* amorphous SiO2 with 4.1 OH/nm², MoO2Cl2 adsorbed on a full inhibitor layer of pivalic acid (bound by tBuCOOH + OH* → C5H9O2* + H2O; 2.8 per nm²), 1.45 nm² cell: r2SCAN+rVV10 (remark: one patch of a glass that a learned potential made; the slab has a lower form) closest Mo···O contact, Mo of the molecule to O of an inhibitor 2.28 Å, precursor Mo height relative to the top of the undisturbed layer (highest heavy atom) -1.1 Å, net Bader charge of the adsorbed molecule -0.05 e